First-principles data

Q: What does GGA-PBEsol give for a thin film exposing the (100) face of CuNb$_2$O$_6$ (~11 Å thick, indexed on the ordered crystal's axes, outermost O replaced by S)?
A: The total magnetic moment per atom is 0.0 μB per atom.

Task: estimate the HSE06 result for the (110) surface of NaO2Cl [C2/c] (12.9 Å film).
Answer: theoretical energy band gap 4.4 eV

Task: estimate the optPBE-vdW result for a zinc-on-copper substitution (next to 8 Cu) in β1-Cu$_3$Al (16.7% Zn substitution).
Answer: density of electronic states g(E) within roughly 0.4 eV on either side of the Fermi level 0.227 states/eV per atom

Task: estimate the SG4 result for orthorhombic Ba$_2$TaAs$_3$ [Cmcm, No. 63] (remark: doubtful: it includes the strain energy of another functional's geometry).
Answer: formation energy -0.9 eV atom⁻¹

Q: What does HISS give for cubic PuIr$_2$ [Fd$\bar{3}$m, No. 227] (remark: doubtful: the cells may be in different spin or electronic states, so their differences needn't come from the stated change)?
A: The density of electronic states g(E) within roughly 0.4 eV on either side of the Fermi level is 0.945 states/eV per atom, the spin polarization ratio near the Fermi energy is 49.19 % and the largest atomic spin magnetic moment is 4.575 μB.

Q: What does AM05 give for orthorhombic Ba$_2$Pd$_3$AgIn$_4$ [C222, No. 21]?
A: The density of electronic states g(E) within roughly 0.4 eV on either side of the Fermi level is 0.592 states/eV per atom.

Task: estimate the BLYP result for cubic LaNiBi [F$\bar{4}$3m, No. 216].
Answer: bulk modulus B 60 GPa

Q: What does r2SCAN+D3(BJ)-ATM give for the (10-10) surface of CaMgCu [P-62m] (6.5 Å film)?
A: The density of electronic states g(E) within roughly 0.2 eV on either side of the Fermi level is 0.579 states/eV per atom.

Q: What does HSE06 give for the (001) surface of tetragonal Rh$_2$MoO$_6$ [P4$_2$/mnm, No. 136] (film 4.5 angstroms in thickness) (remark: doubtful)?
A: The theoretical energy band gap is 1.2 eV.

Q: What does GGA-PBEsol give for orthorhombic Mo$_2$Ir$_3$Si$_4$ [Imm2, No. 44]?
A: The volume per atom is 16 A^3/atom.

Q: What does GGA-PBEsol give for the (010) surface of orthorhombic Sc$_5$Bi [Cmmm, No. 65] (film 20.9 angstroms in thickness)?
A: The electron work function is 3.5 eV.

Task: estimate the r2SCAN+D3(BJ) result for F substituting for O in OsOCl2 [Immm] (1 in 9) (remark: doubtful).
Answer: substitution energy E$_{sub}$ -0.1 eV

Task: estimate the BEEF-vdW result for the (110) surface of rock-salt ScSe [Fm-3m] (3.8 Å film).
Answer: theoretical energy band gap 0.0 eV

Task: estimate the GGA-PBEsol result for neutral interstitial nitrogen in monoclinic Hf$_3$TiC$_2$N$_2$ [C2/m, No. 12] (simulation box of 48 atoms).
Answer: density of electronic states g(E) within roughly 0.4 eV on either side of the Fermi level 0.280 states/eV per atom

Q: What does r²SCAN give for tetragonal Ta$_2$CuAl$_5$ [P4/mmm, No. 123]?
A: The length of lattice vector a is 3.805 Å and the unit-cell parameter c is 8.544 Å.

Q: What does HSE06 give for a gallium-on-aluminum substitution in monoclinic K$_2$Al$_2$O$_3$F$_2$ [C2/m, No. 12] (25% Ga substitution)?
A: The length of lattice vector a is 11.39 Å, the b-axis length is 8.235 Å, the unit-cell parameter c is 6.190 Å, the ⟨d⟩ from the doped site to its 4 NNs is 1.816 Å and the relative variation of the volume per atom is 1.935 %.